orthorhombic copper metagermanate, point defect Pb_Ge, substitution level 1/8 by r2SCAN+D3(BJ) (remark: not the ground state) → largest spin moment on one atom 0.712 μB
Ba2NiF6 (P-3m1), (10-10) surface, 9.9 Å film by r²SCAN → largest spin moment on one atom 1.740 μB